Simulation summary

Q: What does r2SCAN+rVV10 give for polar orthorhombic (Pca21) Hf0.5Zr0.5O2 with Y on 3.12% of the cation sites and F on 1.56% of the anion sites (stress-free, one quasi-random Zr16Hf15YO63F cell) (remark: not checked against measurements)?
A: The B_H is 218 GPa and the arithmetic mean of the Voigt and Reuss shear moduli is 113 GPa.

Task: estimate the r2SCAN+rVV10 result for NiCp2 adsorbed on Si(111), with one H on each top Si atom (molecular adsorbate, areal density 0.87 nm⁻²).
Answer: adsorbate net charge from Bader analysis -0.01 e, shift in the local vacuum level above the surface upon adsorption -0.11 eV and adsorbate magnetic moment, Hirshfeld spin analysis, magnitude 1.98 Bohr magnetons

Q: What does B3LYP-D4/C-PCM give for the transition state in the aqueous oxidation of the Si-Si bond of SiH(SiH3)(OH)-SiH3 (a cluster model of silicon) by H2O2 with HF (3 further explicit waters, etchant at 1 mol/L, its parts already together, one-step oxidation; at this point: 2 Si-O bonds form, Si-Si breaks, O-O breaks and 3 H transfers)?
A: The silicon–silicon separation along the bond to the leaving group is 2.474 Å, the absolute value of the imaginary frequency is 304 cm⁻¹, the incipient Si–O bond length is 1.779 Å and the attack angle relative to the bond to the leaving group is 76 deg.

Task: estimate the rev-vdW-DF2 result for H adsorbed on free-standing single-layer WSi2N4 (remark: such values missed their lab check).
Answer: trap level E_t − E_v (1+/1-) 0.72 eV, trap depth E_c − E_t (1+/1-) 1.36 eV and ε(+1/-1) vs. vacuum -4.62 eV

Task: estimate the r²SCAN result for an O atom (neighbours Ga at 1.82 Å (which has 3 O), In at 2.19 Å (6 O), In at 2.24 Å (6 O), In at 2.56 Å (6 O); 2.87 Å from the defect) at an O vacancy (charge +1; the missing O was bonded to 2 In and 1 Ga; nearest metals Ga at 1.7 Å, In at 2.3 Å, In at 2.4 Å, In at 3.1 Å and Ga at 3.5 Å) in amorphous oxide of In and Ga in the atomic ratio 3:1 (remark: a learned potential made the glass; this form is never the stable one in HSE06).
Answer: s-like net spin within the atom's PAW radius 0.004 electrons and p contribution to the atom's net spin in its projector augmented-wave (PAW) sphere 0.064 electrons

Task: estimate the LAK on r2SCAN geometries result for the 105 O atoms in amorphous In-Ga-Zn-O (In:Ga:Zn = 10:1:1) (defect-free, melt-quenched sample 6) (remark: such values missed their lab check; a learned potential made the glass).
Answer: ¹⁷O C_Q magnitude averaged over all sites 2.85 MHz, average magnitude of C_Q(¹⁷O) for the 36 O atoms bonded to 3 metals 3.95 MHz and average magnitude of C_Q(¹⁷O) for the 69 O atoms bonded to 4 metals 2.28 MHz

Q: What does r2SCAN+rVV10 give for an N atom (in a molecule with no bond to the surface; bonded to 2 H and C; accepting an H bond from N, donating 2 H bonds to N) of intact adsorbed aniline on amorphous Si3N4 (NH2: 4.3 nm⁻², NH: 4.3 nm⁻²) (coverage 0.86 × 10¹⁴ cm⁻²) (remark: one small patch, and a learned potential made the glass; the surface is metastable, as it has a lower form)?
A: The d(N–H) is 1.02 Å, the d(N–C) is 1.39 Å, the H-to-acceptor distance in the hydrogen bond received from nitrogen is 2.17 Å, the minimum d(H···A) for hydrogen bonds donated to N is 2.06 Å and the vertical offset Δz from the highest non-H atom of the pre-adsorption surface is 0.5 Å.

Task: estimate the r2SCAN+rVV10 result for the etch step (*O)2SiF2 + HF(g) + NH3(g) → (*O)SiF3 + *OH + NH3(g) (HF breaking the Si-O back bond, with NH3 as the proton's relay; once the site has reacted with 1 HF) on amorphous SiO2 terminated with free OH groups at 1.4 per nm² (Si site with initial bond lengths Si-F 1.58, 1.58 Å and Si-O 1.59, 1.60 Å, breaking the 1.60 Å bond, 1.45 nm² cell) (remark: this method missed its lab check on barriers; a better way to the gas may need less; a higher saddle may lie on the way; no saddle was found; one patch of a glass that a learned potential made; one site of one small amorphous model; the surface is metastable, as it has a lower form).
Answer: energy barrier measured from the path's initial state 1.11 eV